Simulation summary

[transition-state theory with Eckart tunneling on ωB97M-V//ωB97X-D3(BJ)] the gas-phase protolysis PtF6 + N2H4 → Pt(NH2NH)F5 + HF (remark: this method missed its lab check on rates; in ωB97M-V at 300 °C it's limited by collisions, so only an upper bound; overstated, as the saddle lies below the reactants; strong spin-orbit coupling is left out): log10 of the high-pressure-limit rate constant (cm³ molecule⁻¹ s⁻¹) at 100 °C = -9.4, log10 of the high-pressure-limit rate constant (cm³ molecule⁻¹ s⁻¹) at 200 °C = -9.3, log10 of the high-pressure-limit rate constant (cm³ molecule⁻¹ s⁻¹) at 300 °C = -9.3, log10 of the high-pressure-limit rate constant (cm³ molecule⁻¹ s⁻¹) at 400 °C = -9.3
[transition-state theory with Eckart tunneling on CCSD(T)//ωB97X-D3(BJ)] homogeneous gas-phase protolytic reaction between SiH2I2 and PH3 producing PH2SiH2I and HI (remark: the same calculation in ωB97M-V missed its lab check on rates; its basis overbinds saddles with such heavy atoms, so the barrier is probably too low): log10 of the high-pressure-limit rate constant (cm³ molecule⁻¹ s⁻¹) at 100 °C = -29.3, log10 of the high-pressure-limit rate constant (cm³ molecule⁻¹ s⁻¹) at 200 °C = -25.9, log10 of the high-pressure-limit rate constant (cm³ molecule⁻¹ s⁻¹) at 300 °C = -23.7, log10 of the high-pressure-limit rate constant (cm³ molecule⁻¹ s⁻¹) at 400 °C = -22.0
[transition-state theory with Eckart tunneling on r2SCAN-D4//ωB97X-D3(BJ)] gas-phase abstraction Ni(tmeda)Cl2 + Cl → Ni(CH3N(CH3)CH2CHN(CH3)CH3)Cl2 + HCl, tmeda: tetramethylethylenediamine (remark: not checked against measurements; spin-contaminated; part of the path wasn't followed, so the barrier may be higher; overstated, as the saddle lies below the reactants): log10 of the high-pressure-limit rate constant (cm³ molecule⁻¹ s⁻¹) at 100 °C = -9.4, log10 of the high-pressure-limit rate constant (cm³ molecule⁻¹ s⁻¹) at 200 °C = -9.4, log10 of the high-pressure-limit rate constant (cm³ molecule⁻¹ s⁻¹) at 300 °C = -9.3, log10 of the high-pressure-limit rate constant (cm³ molecule⁻¹ s⁻¹) at 400 °C = -9.3
[transition-state theory with Eckart tunneling on r2SCAN-D4//ωB97X-D3(BJ)] RhCl3 + Si2H6 → RhHCl2 + SiH3SiH2Cl (gas-phase ligand exchange) (remark: not checked against measurements; in ωB97M-V at 300 °C it's limited by collisions, so only an upper bound; a ground state's spin is unsure; needs a change of spin, so may be far slower; overstated, as the saddle lies below the reactants; a path in another spin may be far faster): common logarithm of the limiting high-pressure second-order rate constant in cm³/(molecule·s) at 100 °C via the triplet pathway = -9.5, common logarithm of the limiting high-pressure second-order rate constant in cm³/(molecule·s) at 200 °C via the triplet pathway = -9.4, common logarithm of the limiting high-pressure second-order rate constant in cm³/(molecule·s) at 300 °C via the triplet pathway = -9.4, common logarithm of the limiting high-pressure second-order rate constant in cm³/(molecule·s) at 400 °C via the triplet pathway = -9.4